Computed values

We ran LDA on a (10-10) slab of Ga6AsP2Sb3 (space group P31m) (12.5 Å film) and found that its IP is 4.80 eV. When a (11-20) slab of Al5PAs4 (space group R3m) (8.0 Å film) is calculated with PBE, the IP is 5.43 eV. We ran PBE on a (11-20)-oriented slab of germanium telluride (about 13 Å thick, with Pb for the outermost Ge) and found that its IP is 4.15 eV. When a (100) film of SnO2 (about 12 Å thick) is calculated with r2SCAN, the IP is 8.48 eV.